Calculated properties

We ran RPBE//rev-vdW-DF2 on the reaction MoBr4* + Si* → MoBr3* + SiBr* on Mo/Si-terminated tetragonal MoSi2(110) (remark: this method puts whole depositions too far uphill) and found that its ΔE_rxn (species adsorbed separately) is 0.62 eV.

When the etch step Cl2(g) → Cl (held as an anion, near the surface but with no covalent bond to it) + Cl (on 3 Mo) (Cl2 breaking its Cl-Cl bond) on monolayer MoS2, with one top S in 16 missing (1.40 nm² cell) is calculated with RPBE//r2SCAN+rVV10 (remark: not checked against measurements), the reaction energy ΔEr (product relative to isolated reactants) is -1.24 eV.

We ran optB88-vdW//rev-vdW-DF2 on the reaction CH2NH2(a) → CHNH2(a) + H(a) on RhSi(011) in the MnP structure with Si termination (axes b < a < c) (remark: not checked against measurements) and found that its ΔE_rxn (species adsorbed separately) is 0.38 eV.

We ran rev-vdW-DF2//r2SCAN+rVV10 on the etch step HCl(g) → Cl (on 1 Ir) + H (on 1 O) (HCl splitting its H-Cl bond, starting over Ir and O) on bare IrO2(110) (1.20 nm² cell) (remark: not checked against measurements) and found that its ΔE from the separated reactants to the product is -2.65 eV.

We ran optB88-vdW//rev-vdW-DF2 on the reaction Ta(CH3O)(NH)* → Ta(CH3O)N* + H* on N-terminated ε-TaN(10-11) (remark: this method puts whole depositions too far uphill) and found that its ΔE_rxn (species adsorbed separately) is -0.69 eV.

When Cl loss from SiCl2* to give SiCl* and Cl* on the Si-terminated (111) facet of CoSi2 already carrying 16.1 Si adatoms per nm² (1.12 nm² cell) is calculated with RPBE//rev-vdW-DF2 (remark: not checked against measurements), the ΔE_rxn (species adsorbed separately) is -0.29 eV.

We ran HSE06-D3(BJ)//r2SCAN+rVV10 on the etch step (*N)3Si(NH2) + HF(g) + HF(g) → (*N)2SiF(NH2) + *NH + HF(g) (HF breaking the Si-N back bond, with a second HF as the proton's relay) on β-Si3N4(10-10) surface with 4.5 NH2 groups and 4.5 NH groups per nm² (1.32 nm² cell) (remark: not checked against measurements) and found that its reaction energy from separated reactants to separated products is -0.31 eV, its overall reaction energy at the best site identified (reactants and products both separated) is -0.64 eV and its relative energy of the adsorbed product state (separated reactants = 0) is -1.19 eV.

We ran r2SCAN+rVV10//rev-vdW-DF2 on the dissociation of adsorbed CH3C(CH2)C(CH3)CH2O into adsorbed CH3C(CH2)C(CH3)CHO and H on Ru(10-15) (remark: not checked against measurements) and found that its ΔE_rxn (species adsorbed separately) is -0.88 eV.

We ran r2SCAN+rVV10//rev-vdW-DF2 on the surface reaction Al(CH2CHCH2)I_ads → AlI_ads + CH2CHCH2_ads at the Al/Ni-terminated (110) surface of NiAl (remark: this method puts whole depositions too far uphill) and found that its ΔE_rxn (species adsorbed separately) is 0.19 eV.

We ran RPBE//r2SCAN+rVV10 on the reaction Mo(CO)5* + H2 → Mo(CO)4(H2)* + CO on TiN(111), with a full layer of O in the places of the next N, and H on one O in three, carrying the product of Mo(CO)6 → Mo(CO)5* + CO (0.93 nm² cell) (remark: not checked against measurements; the precursor's own reaction is doubtful) and found that its adsorbed-product state energy with respect to the isolated reactants is 0.92 eV, its reaction energy from the separated reactants to the separated products is 0.86 eV and its by-product desorption energy is -0.06 eV.

When the reaction AlClI* → AlI* + Cl* on Al-terminated Al3Ta(110) is calculated with optB88-vdW//rev-vdW-DF2 (remark: this method puts whole depositions too far uphill; the surface itself rearranges), the ΔE_rxn (species adsorbed separately) is 0.43 eV.

We ran optB88-vdW//rev-vdW-DF2 on the reaction Mo((CH3)3CN)2(N(CH3)2)* → Mo((CH3)3CN)2* + N(CH3)2* on Mo(321) (remark: this method puts whole depositions too far uphill) and found that its ΔE_rxn (species adsorbed separately) is -1.14 eV.

We ran r2SCAN+rVV10//rev-vdW-DF2 on the dissociation of adsorbed CH2CNCH into adsorbed CHCNCH and H on Ir(111) (remark: not checked against measurements) and found that its ΔE_rxn (species adsorbed separately) is -0.35 eV.

When H atom transfer from adsorbed CH3CH2CH2 to the Si-terminated Mo3Si(110) surface, leaving CH3CH2CH* is calculated with r2SCAN+rVV10//rev-vdW-DF2 (remark: not checked against measurements), the ΔE_rxn (species adsorbed separately) is 0.70 eV.

When conversion of the ring species cyclo[C(CH2CH3)CH2CH2CH2CH2]* to cyclo[C(CH2CH3)CH2CH2CH2CH]* with release of H* onto Co(0001) is calculated with rev-vdW-DF2 (remark: not checked against measurements), the ΔE_rxn (species adsorbed separately) is -0.81 eV.

When the reaction MoO2(NH)Br2* → MoO2(NH)Br* + Br* on Mo/N-terminated β-Mo2N(001) is calculated with r2SCAN+rVV10//rev-vdW-DF2 (remark: this method puts whole depositions too far uphill; the program warned about an electronic state), the ΔE_rxn (species adsorbed separately) is -1.50 eV.

When the reaction O-H* + Mo(NMe2)4 → O-Mo(NMe2)3* + HNMe2 (Mo(NMe2)4 = tetrakis(dimethylamido)molybdenum) at a full inhibitor layer of bis(dimethylamino)dimethylsilane (bound by SiMe2(NMe2)2 + H* → SiC4H12N* + C2H7N; 1.8 per nm²), less one molecule per cell, on amorphous Al2O3 with 7.2 OH per nm² (1.11 nm² cell) is calculated with r2SCAN+rVV10 (remark: not checked against measurements; one patch of a glass that a learned potential made; the slab has a lower form), the adsorbed-product state energy with respect to the isolated reactants is -1.77 eV.

When the reaction GeH2(g) → GeH2* (addition to dangling bonds; the Ge atom bridges the two sites) at two neighbouring rebonded atoms at a step's foot (bare Si and bare Si) on stepped Si(001)-(2×1) with rebonded SB steps, H-terminated except at the reaction site (4.73 nm² cell) is calculated with RPBE//r2SCAN+rVV10 (remark: not checked against measurements), the ΔE_rxn from the separated reactants to the product is -2.91 eV.

We ran RPBE//rev-vdW-DF2 on the reaction AlBr2Cl* → AlBr2* + Cl* on Al/Sc-terminated Al3Sc(111) (remark: this method puts whole depositions too far uphill) and found that its ΔE_rxn (species adsorbed separately) is -0.15 eV.

We ran r2SCAN+rVV10 on the reaction Si-N + H2O → Si-OH + H-N of one molecule with one Si-N bond in silicon-rich hydrogenated amorphous silicon nitride (SiN:H) with 13% H (modelled as Si52N56H16) (at one 1.71 Å bond picked as typical, with the attacked Si bonded to 4 N, and the leaving N to 3 Si at angles of 105° and 117° to the bond) (remark: this method missed its lab check on reaction energies; the glass is a bond-switching model; other bonds change too; the attacked bond doesn't fully break) and found that its reaction energy relative to the gas-phase molecule and the pristine glass (negative = exothermic) is 0.22 eV.

When the reaction [C4H7O]* + HfI4 → I* + [C4H7O]HfI3* at a full inhibitor layer of butanal (bound by butanal → C4H7O* + ½ H2; 4.0 per nm²) on bare W(110) surface (1.48 nm² cell) is calculated with r2SCAN+rVV10 (remark: not checked against measurements; a product has no bond to the surface, and might desorb), the adsorbed-product state energy with respect to the isolated reactants is -0.84 eV.

When the reaction B2* → 2 B* on Si-terminated tetragonal WSi2(112) is calculated with RPBE//rev-vdW-DF2 (remark: not checked against measurements; an adsorbed atom has sunk below the surface), the ΔE_rxn (species adsorbed separately) is 0.39 eV.

We ran r2SCAN+rVV10 on the reaction [CHO2]* + Hf(NMe2)4 → NMe2* + [CHO2]Hf(NMe2)3* (Hf(NMe2)4 = tetrakis(dimethylamido)hafnium) at a full inhibitor layer of HCOOH (bound by HCOOH → CHO2* + ½ H2; 6.7 per nm²) on bare Cu(111) surface (1.48 nm² cell) (remark: not checked against measurements; other bonds change too) and found that its adsorbed-product state energy with respect to the isolated reactants is -1.24 eV.

We ran PBE0-D3(BJ) on r2SCAN+rVV10 geometries on the reaction Si-CH3 + HF → Si-F + CH4 of one molecule with one Si-CH3 bond in OSG network (SiCOH) of composition Si22C22O33H66 with as many CH3 groups as silicon atoms (at one 1.85 Å bond picked for a low product, with the attacked Si bonded to 3 O and 1 C, and the leaving C to 3 H and 1 Si at angles of 110°, 110° and 113° to the bond) (remark: the same calculation in r2SCAN+rVV10 missed its lab check on reaction energies; the glass is a bond-switching model) and found that its final-state energy relative to the free reactant molecule and pristine glass (by-product in the gas phase, negative if exoergic) is -1.55 eV.